DFT results

ordered InTe₀.₅Se₀.₅ in P3m1, freestanding sheet, 3-layer / HSE06@PBE / calculated minimum direct band gap: 1.171 eV